r²SCAN+rVV10 run on otherwise H-saturated Si(110) surface, band of the twist of SiH2 bonded to two Si (mixed with the rock of SiH3 bonded to Si; one mode per cell) at the reacting site before the step Si2H5* → SiH* + SiH4(g) (at two bonded surface atoms (Si-Si2H5 and Si-H)), 1.3 nm² cell (remark: not checked against measurements; this method's intensities are noisy on Si and Ge, and weak ones by twofold or more) finished: IR band intensity per simulation cell (electric field along the surface normal) = 4.3 km/mol
PBEsol run on β-Si3N4(0001) functionalized with NH2 at 6.0/nm² and NH at 6.0/nm², band of the N-H stretch of hydrogen-bonded NH bonded to two Si (the lower in wavenumber of 2 such; one mode per cell) at the reacting site after the step N-H* + SiMe3Cl → N-SiMe2Cl* + CH4, 1.5 nm² cell (remark: not checked against measurements; the product may have lower forms; rough, from few k-points) finished: per-cell infrared absorption intensity summed over x and y in the surface plane = 1700 km/mol
r²SCAN+rVV10 run on α-cristobalite SiO2(101) surface with 4.9 single silanol groups per nm², band of the symmetric C-H stretch of CH3 bonded to Ga (2 modes per cell) at the reacting site after the step O-H* + GaMe3 → O-GaMe2* + CH4, 1.6 nm² cell (remark: not checked against measurements; the product may have lower forms) finished: IR band intensity per simulation cell (electric field along the surface normal) = 3.2 km/mol
PBEsol run on clean Ru(0001) surface, band of the bend of NH bonded to N and two Ru (the lower in wavenumber of 2 such; one mode per cell) at the reacting site after the step N2H4 → NHNH2* + H* (N2H4 dissociates at a bond to H), 1.0 nm² cell (remark: not checked against measurements; the product may have lower forms) finished: IR band intensity per simulation cell (electric field along the surface normal) = 0.0 km/mol
rev-vdW-DF2 run on hydroxylated m-HfO2(-111) (2.3 terminal OH and 2.3 μ-OH per nm²), band of the C-O stretch of CO bonded to Mo (the higher in wavenumber of 2 such; one mode per cell) at the reacting site after the step Mo(CO)6 → Mo(CO)5* + CO, 1.3 nm² cell (remark: not checked against measurements; the product may have lower forms) finished: IR band intensity per simulation cell (electric field along the surface normal) = 160 km/mol
rev-vdW-DF2 run on AlN(10-10), with one NH2 on each top Al and one H on each top N, band of the N-H stretch of weakly hydrogen-bonded NH bonded to Al and Si (one mode per cell) at the reacting site after the step N-H* + SiMe3(NMe2) → N-SiMe3* + HNMe2, 0.9 nm² cell (remark: not checked against measurements; the product may have lower forms) finished: IR band intensity per simulation cell (electric field along the surface normal) = 1.1 km/mol
rev-vdW-DF2 run on hydroxylated α-Al2O3(0001) slab bearing 15.3 bridging OH per square nanometer of surface, band of the O-H stretch of weakly hydrogen-bonded OH bonded to two Al and Hf (2 modes per cell) at the reacting site after the step O-H* + O-HfCl3* → (O)2HfCl2* + HCl (earlier: HfCl4 binds at O-H and loses Cl as HCl), 1.4 nm² cell (remark: not checked against measurements; the product may have lower forms) finished: IR band intensity per simulation cell (electric field along the surface normal) = 41 km/mol
PBEsol run on otherwise H-passivated Ge(001)-(2×1) surface, band of the rock of GeH3 bonded to Ge (2 modes per cell) at the reacting site before the step GeH3* → GeH* + H2(g) (at the two atoms of one dimer (Ge-GeH3 and Ge-H)), 2.6 nm² cell (remark: not checked against measurements) finished: IR band intensity per simulation cell (electric field along the surface normal) = 0.7 km/mol